Calculations on orthorhombic Ag$_7$Mg (Fmmm) with r2SCAN meta-GGA yield a heat of formation of -0.06 eV/atom.
With DFT (PBEsol), we obtain for tetragonal GdCoIn$_5$ (P4/mmm) a heat of formation of -0.32 eV/atom.
Calculations on trigonal Hg$_5$MgS$_3$Se$_3$ (P3m1) with HSE06 hybrid DFT (remark: doubtful: it includes the strain energy of another functional's geometry) yield a heat of formation of -0.45 eV/atom.
With PET-OMat-S (machine-learned potential), we obtain for Pu4BiP3 (Pm-3m) a heat of formation of -0.89 eV/atom.
With r2SCAN meta-GGA, we obtain for hexagonal CoNiPt$_2$ (P$\bar{6}$m2) (remark: doubtful: it includes the strain energy of another functional's geometry) a heat of formation of -0.05 eV/atom.
With r2SCAN meta-GGA, we obtain for a sheet of ordered W$_{0.5}$Mo$_{0.5}$O$_3$ a heat of formation of -2.14 eV/atom.
With DFT (PBEsol), we obtain for monoclinic K$_2$SrZn$_2$S$_4$ (C2/m) a heat of formation of -1.25 eV/atom.
Calculations on trigonal HfSnS$_2$Se$_2$ (P$\bar{3}$m1) with PET-OMat-S+D3(BJ) (machine-learned potential) yield a heat of formation of -0.98 eV/atom.
With PET-OMAD-S (machine-learned potential), we obtain for monoclinic Pb$_3$Zn$_4$Te$_7$ (Cm) a heat of formation of -0.25 eV/atom.
Calculations on tetragonal Cs$_3$TaSe$_4$ (I$\bar{4}$2m) with DFT (PBEsol) yield a heat of formation of -1.03 eV/atom.
With HSE06 hybrid DFT, we obtain for V4Mn5O12 (C2/c) (remark: doubtful: it includes the strain energy of another functional's geometry) a heat of formation of -2.33 eV/atom.
With OFR2, we obtain for orthorhombic NiCu$_3$ (Pmm2) a heat of formation of 0.03 eV/atom.
With r2SCAN meta-GGA, we obtain for monoclinic SrCaAgMg (Cm) a heat of formation of -0.13 eV/atom.
Calculations on hexagonal Ta$_2$SiC (P6$_3$/mmc) with PET-OMAD-S (machine-learned potential) yield a heat of formation of -0.60 eV/atom.
Calculations on trigonal ZrMo$_2$SiC$_4$ (P3m1) with MS2 (remark: doubtful: it includes the strain energy of another functional's geometry) yield a heat of formation of 0.20 eV/atom.
Calculations on cubic perovskite calcium titanate with r2SCAN meta-GGA yield a heat of formation of -3.43 eV/atom. In the lab, CaTiO3 (Pnma) shows a formation enthalpy of -1660.6 kJ/mol (298 K).
Calculations on orthorhombic LaFe$_2$Si$_2$N (Cmmm) with DFT (PBEsol) (remark: not the ground state) yield a heat of formation of -0.59 eV/atom.
Calculations on cubic Ge$_5$C$_3$ (P$\bar{4}$3m) with r2SCAN meta-GGA yield a heat of formation of 0.57 eV/atom.
With HSE06 hybrid DFT, we obtain for trigonal SnAu$_2$InBi (P3m1) a heat of formation of -0.01 eV/atom.
Calculations on tetragonal Pb$_6$CdTe$_7$ (I4/mmm) with PET-OMat-S (machine-learned potential) yield a heat of formation of -0.38 eV/atom.
With r2SCAN meta-GGA, we obtain for tetragonal Ba$_3$Hf$_2$O$_7$ (I4/mmm) a heat of formation of -3.61 eV/atom.
Calculations on monoclinic ZrPt$_2$Se$_6$ (C2/m) with r2SCAN meta-GGA (remark: doubtful: it includes the strain energy of another functional's geometry) yield a heat of formation of -0.78 eV/atom.
With DFT (PBEsol), we obtain for Ba5MgTe5S (Cm) a heat of formation of -1.62 eV/atom.
Calculations on monoclinic Ag$_3$SbO$_4$ (C2/c) with SevenNet-0 (machine-learned potential) yield a heat of formation of -0.60 eV/atom.
With vdW-DF-C09, we obtain for rhombohedral La$_2$PbSnO$_6$ (R3) (remark: doubtful: it includes the strain energy of another functional's geometry) a heat of formation of -2.65 eV/atom.
With DFT-LDA, we obtain for tetragonal tungsten triselenide (P4/mbm) (remark: doubtful: it includes the strain energy of another functional's geometry) a heat of formation of 0.18 eV/atom.
Calculations on monoclinic PbHg$_2$S$_3$ (Cc) with r2SCAN meta-GGA yield a heat of formation of -0.27 eV/atom.
Calculations on hexagonal Ca$_3$Sb$_2$P (P$\bar{6}$2m) with TM yield a heat of formation of -0.97 eV/atom.
With MS0, we obtain for CaYAu2Ga4 (Amm2) (remark: doubtful: it includes the strain energy of another functional's geometry) a heat of formation of -0.76 eV/atom.
With OFR2, we obtain for monoclinic HfZr$_7$B$_4$N$_4$ (Cm) (remark: doubtful: it includes the strain energy of another functional's geometry) a heat of formation of -1.38 eV/atom.
With rMS-RPBEl, we obtain for V2N (I41/amd) (remark: doubtful: it includes the strain energy of another functional's geometry) a heat of formation of -0.76 eV/atom. When V2N (P-31m) is measured, the formation enthalpy is -264.5 kJ/mol, or -0.9138 eV/atom (298 K).
With HSE06 hybrid DFT, we obtain for Ni7Ag (Fm-3m) (remark: doubtful) a heat of formation of 0.01 eV/atom.